Calculated properties

When amorphous In2O3-ZnO-WO3 (molar ratio 47.1:33.8:19.1) is calculated with r²SCAN (remark: a learned potential made the glass), the ε(0) is 17.220.
When amorphous HfO2-ZrO2-Al2O3 (molar ratio 73.6:22.8:3.6) is calculated with r2SCAN with HSE06's shift (remark: a learned potential made the glass), the theoretical Tauc gap is 5.353 eV and the n(633 nm) is 2.106.
When amorphous Ta2O5-SiO2 (molar ratio 63.9:36.1) is calculated with r2SCAN+rVV10 (remark: a learned potential made the glass), the harmonic heat capacity at 100 K is 0.137 J/g·K, the harmonic heat capacity at 150 K is 0.201 J/g·K, the harmonic heat capacity at 200 K is 0.252 J/g·K, the harmonic heat capacity at 250 K is 0.292 J/g·K, the harmonic heat capacity at 300 K is 0.322 J/g·K and the harmonic heat capacity at 400 K is 0.365 J/g·K.
When amorphous La0.54Hf0.46O0.99N0.49 is calculated with r2SCAN+rVV10 (remark: a learned potential made the glass; this method failed its lab check; its conductivities tend to be low), the kAF (T = 300 K) is 0.719 W/m·K and the thermal diffusivity at 300 K is 0.340 mm²/s.
When amorphous Si0.58N0.3H0.12 (density 2.165 g/cm³) is calculated with r2SCAN+rVV10 (remark: a learned potential made the glass; this method failed its lab check; its conductivities tend to be low), the thermal conductivity (Allen-Feldman, 600 K) is 0.814 W/m·K.
When amorphous Si0.415N0.535H0.05 (density 2.8 g/cm³) is calculated with r2SCAN+rVV10 (remark: a learned potential made the glass), the harmonic heat capacity at 500 K is 0.995 J/g·K and the harmonic heat capacity at 600 K is 1.07 J/g·K.
When amorphous B40Ta10W50 is calculated with r²SCAN (remark: a learned potential made the glass; this method failed its lab check), the total thermal conductivity κ_tot at 100 K is 1.84 W/m·K, the total thermal conductivity κ_tot at 150 K is 2.60 W/m·K, the total thermal conductivity κ_tot at 200 K is 3.32 W/m·K, the total thermal conductivity κ_tot at 250 K is 4.03 W/m·K, the total thermal conductivity κ_tot at 400 K is 6.15 W/m·K and the total thermal conductivity κ_tot at 500 K is 7.59 W/m·K.
We ran HSE06 on P on O's site in amorphous LaAlO3 (mean over sites) (remark: this method missed its lab check; a learned potential made the glass; only 3 of 6 sites gave a value) and found that its vertical transition level (+1 → 0) relative to the valence band maximum is 5.28 eV and its vertical defect level below Ec, charge state +1 to 0 is -0.01 eV.